Calculated properties

[DFT-r2SCAN] MoZrTi2C4 (C2/m, No. 12), (001) in-plane biaxial strain of -1%: maximum distance from Ti to its first-shell neighbors = 2.249 Å, ε⊥ (normal to the (001) plane) = 0.538 %